With r²SCAN+rVV10, we obtain for monoclinic SnGeTe2 (Cm, #8) a magnetization M of 0.0 μB per atom. Calculations on trigonal CsCu3O2 (P-3m1, #164) (temperature: 600, bands: hse06, doping: 21) with r²SCAN's bands fitted to HSE06's (with spin-orbit coupling) yield a bandgap of the input band structure (HSE06 with spin-orbit coupling, negative if the bands overlap) of 2.75 eV. Calculations on the (2 1 0) tetragonal KBa3Ti2Nb2O12 surface (P-4m2, #115) with DFT (r2SCAN) yield a surface formation energy of 1.2 J/m^2. Calculations on trigonal In3Sn3Mo2S4 (P3m1, #156) with DFT (r2SCAN) yield a density of 6.12 g/cm³, a cohesive energy of 3.74 eV per atom and a density of states at the Fermi level of 0.36 per eV per atom. Calculations on chalcopyrite ZnGeSb2 (I-42d) with HSE06+D3 yield a volume per atom of 27 A^3/atom. Calculations on orthorhombic Bi9Te (Pmma, #51) with r²SCAN+rVV10 yield a formation energy from the elements of 0.0 eV per atom. Calculations on Lu2CrSbO7 (P4122) with r²SCAN+U yield a bulk modulus B of 192 GPa. With AMSET without the carriers' screening of phonons (r²SCAN's bands fitted to HSE06's, with spin-orbit coupling), we obtain for orthorhombic MgCdSb4 (F222, #22) (temperature: 300, bands: hse06, carriers: holes, doping: 19) an AMSET-predicted Seebeck coefficient α at n_h = 10¹⁹ cm⁻³ and T = 300 K of 329 μV K⁻¹. With Boltzmann equation in PET-MAD, on a structure that the potential relaxed and DFT didn't, we obtain for CsSrAsSe4 (P212121) (temperature: 300) a relative coherence contribution to the lattice thermal conductivity at 300 K (BTE, machine-learned potential) of 33.69 %, a Γ_4ph/Γ_total of heat-carrying modes (300 K, BTE, ML potential) of 12.3 %, a phonon mean free path at which the normalized cumulative κ_L reaches 0.5 (BTE with an MLFF, T = 300 K) of 10.0 nm, an a-axis lattice thermal conductivity at 300 K (BTE, machine-learned potential) of 0.24 W/m-K, a κ_ph,b (300 K, MLIP + BTE) of 0.42 W/m-K and a κ_L,c(300 K) from MLIP + phonon BTE of 0.40 W/m-K. Calculations on monoclinic Cd2Sn2Sb3As (C2, #5) with HSE06+D3 yield a magnetization M of 0.0 μB per atom. Calculations on trigonal Cu11Zn6GeSe3S15 (P31m, #157) with DFT (r2SCAN) yield a formation energy from the elements of -0.5 eV per atom. Calculations on Ag2ZnGeTe4 (I-4) (temperature: 300, bands: hse06, doping: 19) with Boltzmann transport with scattering in proportion to the density of states (r²SCAN's bands fitted to HSE06's, with spin-orbit coupling) yield a S (n_e = 10¹⁹ cm⁻³, T = 300 K, τ⁻¹ ∝ DOS) of -167 μV K⁻¹ and a Seebeck coefficient at 300 K and a hole concentration of 10¹⁹ cm⁻³ (scattering rate proportional to the DOS) of 100 μV K⁻¹. With DFT (r2SCAN), we obtain for tetragonal Hf3Te2 (I4/mmm, #139) a hyperbolic bandwidth of 0.00 eV, a chroma √(a*² + b*²) of 3, a lightness L* of 68, an a* (+ red, − green) of -1, a CIELAB b* of -3 and a lowest plasma energy E_p over electric-field directions of 1.40 eV. With phonons alone in r²SCAN, at 300 K, we obtain for TiMoC2 (P63/mmc) (spin-orbit: if heavy) a resistivity due to electron-phonon scattering at 300 K of 48.82 micro-ohm cm and a r2SCAN electron mean free path at 300 K, including any spin-orbit correction of 10.9 nm. With DFT (r2SCAN), we obtain for hexagonal Li4B3C5 (P6_3/mmc, #194) a phonon-limited resistivity at 300 K along the most conductive direction (r2SCAN) of 7.69 micro-ohm cm. Calculations on L21 Fe2TiSn with DFT (r2SCAN) yield a magnetization M of 0.0 μB per atom. With DFT (r2SCAN), we obtain for tetragonal TaWB2 (I-4m2, #119) a G-modulus of 224 GPa and an elastic modulus of 548 GPa. Calculations on trigonal Ge(SeO4)2 (P-3, #147) with r²SCAN+D4 yield a density of 4.29 g/cm³ and a formation energy with respect to competing phases of 95 meV/atom. Calculations on monoclinic Hf2Zr2Os2PdPtSb4 (C2, #5) with DFT (r2SCAN) yield a G-modulus of 69 GPa and an elastic modulus of 181 GPa. Calculations on orthorhombic Mg3Te2I2 (Pmn2_1, #31) with r²SCAN+rVV10 yield a lowest optical phonon frequency ω_opt(Γ) of 36 cm^-1, a highest zone-centre vibrational frequency including the LO shift of 331 cm^-1 and an average frequency ω_avg of the polar lattice vibrations of 143 cm^-1. Calculations on triclinic Y8CoAl7W8O48 (P1, #1) with hybrid DFT (HSE06) yield a calculated E_g^SOC of 4.05 eV. With G0W0 with spin-orbit coupling, we obtain for CdGeS (Imm2) a calculated E_gap of 0.8 eV. Calculations on rhombohedral Ba3CaCe3ThAs8 (R-3m, #166) with hybrid DFT (HSE06) yield a calculated E_gap of 0.9 eV. With HSE06 with spin-orbit coupling, we obtain for chalcopyrite MgSnAs2 (donors: 5, acceptors: 5, bias: 0.3) a calculated smallest vertical gap relative to the band gap E_g of 0.00 eV and an n-side electron DOS mass of 0.13 m₀.